Calculated properties

Q: What does r2SCAN+rVV10 give for Si2H6 on the fluorinated anatase TiO2(101) surface, terminal F 5.2 nm⁻², bridging F 5.2 nm⁻² (coverage 0.86 per nm², intact) (remark: at best metastable, as a reacted form is lower in r2SCAN+rVV10)?
A: The surface preparation energy (distortion to the adsorption geometry) is 0.00 eV, the ΔE_def of the adsorbate is 0.00 eV, the interaction energy of the deformed adsorbate and surface is -0.29 eV and the ΔEc,nl on adsorption (nonlocal dispersion term) is -0.21 eV.

Q: What does r2SCAN+rVV10 give for ZrCp(NMe2)3 adsorbed on bare Si0.5Ge0.5(100), with buckled dimers (p(2×2)) (coverage 0.82 per nm², intact) (remark: partly dissociated, with a bond stretched by over 18%; one random arrangement of the alloy)?
A: The surface preparation energy (distortion to the adsorption geometry) is 0.96 eV, the ΔE_def of the adsorbate is 3.00 eV, the interaction energy of the deformed adsorbate and surface is -7.24 eV and the ΔEc,nl on adsorption (nonlocal dispersion term) is -0.93 eV.